Calculated properties

Calculations on an In atom (neighbours O at 2.06, 2.09, 2.09, 2.14 and 2.29 Å; nearest metal Ga at 2.94 Å; 2.35 Å from the defect) at an O vacancy (charge +2; the missing O was bonded to 3 In; nearest metals In at 2.3 Å, In at 2.5 Å, In at 2.7 Å, Ga at 3.2 Å and Ga at 3.6 Å) in amorphous InGaZnO4 with a low mass density of 4.75 g cm⁻³ with HSE06 on r²SCAN geometries (remark: such values missed their lab check, which had only other elements; a learned potential made the glass) yield a quadrupole coupling C_Q of ¹¹⁵In of 186 MHz and a field-gradient asymmetry η of 0.82. With ωB97M-V//ωB97X-D3(BJ), we obtain for the gas-phase dissociative electron attachment e⁻ + Zn(SiH3)2 → Zn(SiH3)⁻ + SiH3 (remark: not checked against measurements) a thermochemical threshold energy at 0 K of 1.58 eV. With RPBE//r²SCAN+rVV10, we obtain for the etch step *W + *OH + HF(g) → *W-F + H2O(g) (HF turning OH into H2O; once the site has reacted with 1 HF) on W(110), with half a layer of O in threefold hollows (2×1) (1.13 nm² cell) (remark: not checked against measurements; a better way to the gas may need less) an overall barrier (largest rise from any state to a later one, desorption included) of 0.52 eV. With rev-vdW-DF2//r²SCAN+rVV10, we obtain for the reaction Mo(cht)(CO)3 → C10H7MoO3* + H* (by C-H scission, on the surface's metal atoms; Mo(cht)(CO)3 = tricarbonyl(cycloheptatriene)molybdenum) at a full inhibitor layer of butylphosphonic acid (bound by BuPO3H2 → PC4H10O3* + ½ H2; 5.6 per nm²), less one molecule per cell, on TiN (100), bare (1.78 nm² cell) (remark: not checked against measurements; from a constrained structure, not a true saddle) a transition-state energy (relative to the separated reactants) of 4.16 eV and a shift of the transition-state energy by the inhibitor (inhibited less uninhibited surface, each at its best site) of 4.32 eV. Calculations on an O atom (bonded to 2 In and 2 Zn; 3.00 Å from the defect) at an O vacancy (charge +2; the missing O was bonded to 3 In and 1 Zn; nearest metals In at 2.3 Å, Zn at 2.5 Å, In at 2.7 Å, In at 3.2 Å and In at 3.3 Å) in amorphous In-Zn mixed oxide with a molar In-to-Zn ratio of 1:2 with LAK on r²SCAN geometries (remark: such values missed their lab check; a learned potential made the glass) yield a quadrupole coupling C_Q of ¹⁷O of 2.54 MHz. With HSE, we obtain for the fluorine-nitrogen pair (F(O)–N(O)) in alpha-Al2O3 (in its lowest form at each charge) (remark: the supercell may bias an open shell's anisotropy; not checked against measurements) a lowest principal value of the elastic dipole (positive if it expands the crystal) (charge +1, Fermi level at the valence band top) of -0.6 eV, a middle principal value of the elastic dipole (positive if it expands the crystal) (charge +1, Fermi level at the valence band top) of 6.7 eV and a highest principal value of the elastic dipole (positive if it expands the crystal) (charge +1, Fermi level at the valence band top) of 12.7 eV. Calculations on C2H6 adsorbed on the fluorinated wurtzite ZnO(10-10) surface with a surface F density of 11.9 nm⁻² (coverage 0.75 per nm², intact) with ωB97M-V//r²SCAN+rVV10 (remark: not checked against measurements; the surface is metastable, as it has a lower form) yield an adsorption energy (negative if bound) of -0.28 eV. With transition-state theory on optB88-vdW//r²SCAN+rVV10, we obtain for the reaction O-[C3H9Si]* + MoO2Br2 → O-MoO2Br* + [C3H9Si]Br at a full inhibitor layer of (dimethylamino)trimethylsilane (bound by SiMe3(NMe2) + H* → SiC3H9* + C2H7N; 2.8 per nm²), less one molecule per cell, on amorphous SiO2 surface bearing 4.1 OH groups per nm² (1.45 nm² cell, gas at 10 Pa) (remark: not checked against measurements; one patch of a glass that a learned potential made; the slab has a lower form; with estimated vibrations) a log10 of the rate constant of the reaction from the adsorbed state in s⁻¹ (400 °C) of 0.5. With r²SCAN, we obtain for the carbon interstitial (C(i)) in YAG (Al5O12Y3) (remark: this charge state isn't settled) a Bader charge of the C atom (defect charge 0) of -0.31 e. Calculations on the decomposition of chemisorbed or physisorbed OSiO to surface-bound SiO and O on Al/Co-terminated CoAl(110) with r²SCAN+rVV10//rev-vdW-DF2 (remark: the same calculation in rev-vdW-DF2 missed its lab check; the slab's lower magnetic state isn't used) yield an activation barrier from the adsorbed reactant of 0.30 eV. With LDA, we obtain for cubic zinc-blende AlN with 4.17% of the cations substituted by Sc (stress-free, one quasi-random Al46Sc2N48 cell) a lattice constant a of 4.362 Å. Calculations on an F atom (bonded to S; F-S 1.67 Å; one of 2 alike) of intact adsorbed SF4 on adsorbate-free Ir (111) facet (coverage 0.98 per nm²) with RPBE ΔSCF on r²SCAN+rVV10 geometries (remark: its lab check passed, but had no case like this; at best metastable, as a reacted form is lower) yield a core-level F 1s binding energy (from the Fermi level, calibrated to one measured line) of 684.64 eV. Calculations on the gas-phase dissociation Ga(EtCp)Me⁻ (rearranged) → GaMe + EtCp⁻ with ωB97M-V//ωB97X-D3(BJ) (remark: not checked against measurements) yield a dissociation energy at 0 K of 1.12 eV. With PBE0-D3(BJ)//ωB97X-D3(BJ), we obtain for the gas-phase dissociation CaI → Ca + I (remark: not checked against measurements) a bond dissociation energy at 0 K of 2.95 eV. With scalar-relativistic r²SCAN, we obtain for the C + Mo system (two neutral atoms in free space) (lowest electronic state found, classical scattering by the repulsive part of the potential, Mo striking C at rest, by laboratory energy) (remark: not checked against measurements) a nuclear stopping cross section (at 899 eV) of 427 eV Å², a nuclear stopping cross section (at 2697 eV) of 770 eV Å², a nuclear stopping cross section (at 8989 eV) of 1200 eV Å² and a nuclear stopping cross section (at 26966 eV) of 1580 eV Å². With DD-PBE0, we obtain for interstitial oxygen in amorphous In2O3 (at a site where it rests at charge 0 as a peroxide ion, with O bonded to In at 2.15 Å, In at 2.40 Å, and O bonded to In at 2.20 Å, In at 2.23 Å, In at 2.26 Å) (remark: a learned potential made the glass; not checked against measurements, and a related check on crystals missed; a single hole may be bound too weakly; one site in one model) an effective correlation energy U of -1.03 eV. Calculations on InGaZnO4 (R3m) with Hf on 4% of the Ga sites (4.9×10²⁰ cm⁻³) (crystal with Ga and Zn in separate layers, periodic array of neutral dopants, at the undoped r2SCAN lattice, no spin-orbit coupling) with TASK on r²SCAN geometries (remark: not checked against measurements) yield a Fermi level above the conduction band edge (undoped host with as many electrons in jellium) of 0.718 eV. Calculations on the reaction MoCl5 → MoCl4* + Cl* at a full inhibitor layer of acetylacetone (enol) (bound by Hacac → C5H7O2* + ½ H2; 3.3 per nm²), less one molecule per cell, on bare (110) face of molybdenum (1.54 nm² cell) with r²SCAN+rVV10 (remark: not checked against measurements; an unconfirmed saddle) yield a transition-state energy (relative to the separated reactants) of -3.26 eV and an activation barrier (from the adsorbed state) of 0.50 eV. Calculations on a free-standing (010) film of 2 cation layers cut from polar orthorhombic (Pca21) HfO2 (polar axis c, bare) with r²SCAN+rVV10 (remark: not checked against measurements) yield a mean bond length in cation layer 1 (counted from the surface, mean of both faces) of 2.063 Å. Calculations on an O atom (neighbours Ga at 1.85 Å (which has 5 O), Zn at 2.06 Å (5 O), In at 2.11 Å (4 O), In at 2.20 Å (6 O); 3.52 Å from the defect) at an O vacancy holding one H (charge 0; as H on metal; the missing O was bonded to 3 In; nearest metals In at 2.0 Å, In at 2.1 Å, In at 2.1 Å, Ga at 3.5 Å and In at 3.8 Å) in amorphous oxide with a metal composition of In:Ga:Zn = 3:1:1 with LAK on r²SCAN geometries (remark: a learned potential made the glass; it may ionize in a larger cell; this form is never the stable one in HSE06) yield a net s spin on the atom (in its PAW sphere) of 0.011 electrons and a net p spin on the atom (in its PAW sphere) of 0.084 electrons. With CCSD(T)//ωB97X-D3(BJ), we obtain for the Cl⁻ + GeCl3⁺ ion-pair channel of gas-phase GeCl4 under electron impact (remark: not checked against measurements) a thermochemical threshold energy at 0 K of 8.75 eV. Calculations on the reaction SiH2* → Si* + H2(g) (elimination from an adsorbed fragment; the group's H leaves with one of its own H atoms) bridging the two atoms of one dimer (Ge and Ge) on otherwise uncovered germanium (001) surface with 2×1 periodicity (2.56 nm² cell) with HSE06-D3(BJ)//r²SCAN+rVV10 (remark: not checked against measurements; a higher saddle may lie on the way; the saddle covers only part of the step) yield an activation barrier of 1.69 eV and a reverse barrier (from the adsorbed products) of 0.41 eV. With HSE06 ΔSCF on r²SCAN geometries, we obtain for an In atom (neighbours O at 2.13, 2.17, 2.18, 2.19, 2.25 and 2.26 Å; nearest metal In at 2.99 Å; 2.72 Å from the defect) at interstitial H (charge +1; as a hydroxyl; nearest metals Zn at 2.5 Å, Zn at 2.6 Å, In at 2.7 Å, In at 2.8 Å and Ga at 2.9 Å) in amorphous In-Ga-Zn oxide (In:Ga:Zn = 1:1:2) (remark: not checked against measurements; a learned potential made the glass; includes a lasting rearrangement of the glass; without the cell's charged background, about 0.2 eV higher per unit of positive charge) a core-level In 3d binding-energy shift (relative to its element's mean in the defect-free film) of 0.20 eV. With ωB97X-D3(BJ), we obtain for gaseous Ru(C2H4)(CO)4 (name: tetracarbonyl(ethylene)ruthenium) a zero-point energy of 2.410 eV. With rev-vdW-DF2, we obtain for the reaction Ru(C2H5)Cp(CO)2* → RuCp(CO)2* + C2H5* on Ru(0001) precovered with 10.1 O per nm² (1.59 nm² cell) (remark: this method missed its lab check on clean surfaces' barriers; any barrier to entering the layer is left out) an energy of the transition state relative to the gas-phase reactant of -0.31 eV. With DD-PBE0, we obtain for N on O's site in amorphous In-Ga-Zn oxide (In:Ga:Zn = 4:1:1) (mean over sites) (remark: a learned potential made the glass; not checked against measurements, and a related check on crystals missed; only 7 of 14 sites gave a value; the sites that gave a value needn't be typical) a reaction energy of filling the O vacancy (negative if favourable) (from ½N2, charge 0 when empty and -1 when filled, Fermi level at the conduction band minimum) of 0.71 eV. Calculations on an O atom (bonded to 3 Ga; 2.83 Å from the defect) at an O vacancy holding one H (charge -1; as H on metal; the missing O was bonded to 1 In, 2 Ga and 1 Zn; nearest metals Zn at 1.5 Å, Ga at 1.8 Å, Ga at 2.1 Å, Zn at 2.6 Å and In at 3.6 Å) in amorphous oxide with a metal composition of In:Ga:Zn = 2:3:1 with LAK on r²SCAN geometries (remark: such values missed their lab check; a learned potential made the glass; metals trap two of the electrons, and in HSE06 such forms are almost never as stable as charge +1) yield a quadrupole coupling C_Q of ¹⁷O of 4.78 MHz. Calculations on Sc-W co-doped m-HfO2 (P21/c), 6.25 cat% Sc and 3.12 cat% W (stress-free, one quasi-random Hf29Sc2WO64 cell) with r²SCAN (remark: not checked against measurements) yield a mean optical permittivity of 4.62. Calculations on gaseous ZnH(OH) (name: hydrido(hydroxo)zinc) with ωB97X-D3(BJ) yield a zero-point energy of 0.514 eV. Calculations on gaseous InBr3(OMe2)⁻ (doublet, in loosely held pieces, anion of: tribromo(dimethyl ether)indium) with ωB97X-D3(BJ) yield a zero-point energy of 2.251 eV. With r²SCAN+rVV10//rev-vdW-DF2, we obtain for the decomposition of chemisorbed or physisorbed CH2NH2 to surface-bound CHNH2 and H on Al/Rh-terminated RhAl(110) (remark: the same calculation in rev-vdW-DF2 missed its lab check) an activation barrier from the adsorbed reactant of 0.57 eV. With rev-vdW-DF2//r²SCAN+rVV10, we obtain for Si0.5Ge0.5(100)-(2×1), with one H on each dimer atom, after adsorbing 3.3 HF per nm² (1.23 nm² cell) (remark: a rebuilt layer, which a real surface needn't reach; one random arrangement of the alloy; r2SCAN+rVV10 missed its lab check on level shifts) a shift of the vacuum level from the unmodified surface (against the potential deep in the slab) of 0.39 eV.